Co4NiSi10 (C2/m), Ga substituting for Si (site 4 of 5), 1 in 30 / PET-OMat-S (machine-learned potential) / substitutional energy: 0.30 eV
Pt3Pd2Ni3Si4 (Pm), Ge substituting for Si (next to 2 Ni, 1 Pd and 4 Pt), 1 in 8 / DFT-r2SCAN / substitutional energy: 0.79 eV